DFT results

At the PET-MAD-S 1.6 (machine-learned potential) level, Mg5Se2Te3 in R3m, no. 160 shows a lowest optical phonon at the zone centre (negative if imaginary) of 28.62 cm⁻¹.